Computed values

[DFT-r2SCAN] Zr segregated at the Σ7 (321)[-111] symmetric tilt grain boundary in fcc Cu, substituting for Cu 0.5 Å from the boundary plane, one solute atom per 0.96 nm² (remark: this method missed its lab check): segregation energy from a substitutional site in bulk Cu (negative if bound) = -0.71 eV